DFT results

When ordered Sn0.25Ge0.75O2 [C2/m, monoclinic] (at the lattice parameters of SnSi3O8) is calculated with PBE, the mean nearest-neighbour distance is 1.855 Å and the mean distance between the germanium site and the 6 closest atoms is 1.857 Å.
When WCrO6 [P4cc, tetragonal] (at the lattice parameters of WMoO6) is calculated with PBEsol (remark: doubtful), the mean nearest-neighbour distance is 1.745 Å and the mean distance between the chromium site and the 5 closest atoms is 1.765 Å.
We ran r2SCAN on MnAl2O4 spinel [Fd-3m] (-2.4% biaxial strain in the (001) plane, other dimensions held) and found that its mean nearest-neighbour distance is 1.900 Å, its minimum first-shell distance around Al is 1.889 Å and its longest Al bond length in the first coordination shell is 1.906 Å.
We ran PBEsol on Sn3STe2 [P-3m1, trigonal] ([0001] axis strained by +2%, remaining dimensions unchanged) and found that its mean nearest-neighbour distance is 3.037 Å, its minimum first-shell distance around Sn is 2.928 Å and its longest Sn bond length in the first coordination shell is 3.149 Å.
We ran PBEsol on InGa2As2Sb [P3m1, trigonal] ((0001) biaxial strain, ε∥ = +4.5%, ε⊥ = 0) and found that its mean nearest-neighbour distance is 2.608 Å, its minimum first-shell distance around As is 2.495 Å and its longest As bond length in the first coordination shell is 2.691 Å.
We ran PBEsol on SnSiO4 [Cmmm] (+1.5% biaxial strain in the (001) plane, other dimensions held) and found that its mean nearest-neighbour distance is 1.859 Å, its minimum first-shell distance around Si is 1.792 Å and its longest Si bond length in the first coordination shell is 1.872 Å.
We ran PBEsol on Pt3TeO6 [R3, rhombohedral] (at the lattice parameters of Ni3TeO6) and found that its mean nearest-neighbour distance is 2.001 Å and its mean distance between the platinum site and the 6 closest atoms is 2.109 Å.
We ran PBE on ordered Ge1.5Si1.5N4 [R-3m, rhombohedral] ((0001) biaxial strain, ε∥ = +1.5%, ε⊥ = 0) and found that its mean nearest-neighbour distance is 1.872 Å, its minimum first-shell distance around N is 1.796 Å and its longest N bond length in the first coordination shell is 2.019 Å.
We ran PBEsol on TiVO4 [R-3m, rhombohedral] (at the lattice parameters of TiZrO4) and found that its mean nearest-neighbour distance is 2.109 Å and its mean distance between the vanadium site and the 8 closest atoms is 2.120 Å.
When Al3InN4 [Pm-3m] (on the lattice of Sc3InN4) is calculated with PBEsol, the mean nearest-neighbour distance is 2.258 Å and the mean distance between the aluminum site and the 6 closest atoms is 2.258 Å.
We ran PBEsol on CaAuAs [P63/mmc, hexagonal] ((10-10) biaxial strain, ε∥ = +2%, ε⊥ = 0) and found that its mean nearest-neighbour distance is 2.774 Å, its minimum first-shell distance around Au is 2.554 Å and its longest Au bond length in the first coordination shell is 2.560 Å.
When a sheet of HfZr3Se6S2 is calculated with PBEsol, the mean nearest-neighbour distance is 2.612 Å, the thickness between the outermost atoms is 3.203 Å, the lattice constant a is 7.400 Å, the cell length b is 12.81 Å and the mean distance between the zirconium site and the 6 closest atoms is 2.645 Å.
When rutile WO2 [P42/mnm, tetragonal] ((110) biaxial strain, ε∥ = -3%, ε⊥ = 0) is calculated with PBEsol, the mean nearest-neighbour distance is 1.926 Å, the minimum first-shell distance around O is 1.899 Å and the longest O bond length in the first coordination shell is 2.021 Å.
We ran PBEsol on NaSb [P4/mmm] (+2% biaxial strain in the (001) plane, other dimensions held) and found that its mean nearest-neighbour distance is 3.302 Å, its minimum first-shell distance around Sb is 3.302 Å and its longest Sb bond length in the first coordination shell is 3.351 Å.
When LuInN2 [P3m1, trigonal] (at the lattice parameters of ScInN2) is calculated with LDA, the mean nearest-neighbour distance is 2.105 Å and the mean distance between the lutetium site and the 4 closest atoms is 2.115 Å.
When TaTiRu2 [P4/mmm, tetragonal] ([110], [001] shear strain component = +3%) is calculated with r2SCAN, the mean nearest-neighbour distance is 2.672 Å, the minimum first-shell distance around Ru is 2.672 Å and the longest Ru bond length in the first coordination shell is 2.726 Å.
When Ba3SrNb2O9 [P-3m1] (+6.75% shear strain between [1-100] and [11-20]) is calculated with PBE, the mean nearest-neighbour distance is 2.162 Å and the minimum first-shell distance around Ba is 2.770 Å.
We ran r2SCAN on RuPd2Pt3Si3 [Amm2, orthorhombic] (at the lattice parameters of RuPd2Ni3Si3) and found that its mean nearest-neighbour distance is 2.299 Å and its mean distance between the platinum site and the 12 closest atoms is 2.594 Å.
We ran PBEsol on YSb [Fm-3m, cubic] (at the lattice parameters of ScSb) and found that its mean nearest-neighbour distance is 2.904 Å and its mean distance between the yttrium site and the 6 closest atoms is 2.904 Å.
We ran PBE on cubic perovskite PbVO3 and found that its mean nearest-neighbour distance is 2.109 Å, its lattice constant a is 3.896 Å and its mean distance between the vanadium site and the 6 closest atoms is 1.948 Å.
When MgCd2Zn3O6 [Cm, monoclinic] ((100) biaxial strain, ε∥ = +3.6%, ε⊥ = 0) is calculated with r2SCAN, the mean nearest-neighbour distance is 2.053 Å, the minimum first-shell distance around Cd is 2.218 Å and the longest Cd bond length in the first coordination shell is 2.260 Å.
We ran r2SCAN on Zr3N2O3 [Cmc21, orthorhombic] ((001) biaxial strain, ε∥ = -2.25%, ε⊥ = 0) and found that its mean nearest-neighbour distance is 2.041 Å, its minimum first-shell distance around N is 2.010 Å and its longest N bond length in the first coordination shell is 2.214 Å.
When ordered Mg0.25Zn0.75O [Cm, monoclinic] ([001] axis strained by +1%, remaining dimensions unchanged) is calculated with PBEsol, the mean nearest-neighbour distance is 1.976 Å, the minimum first-shell distance around Mg is 1.966 Å and the longest Mg bond length in the first coordination shell is 1.983 Å.
When TiNbO4 [Pmn21, orthorhombic] ((100) biaxial strain, ε∥ = +2.4%, ε⊥ = 0) is calculated with PBEsol, the mean nearest-neighbour distance is 1.996 Å, the minimum first-shell distance around O is 1.930 Å and the longest O bond length in the first coordination shell is 2.100 Å.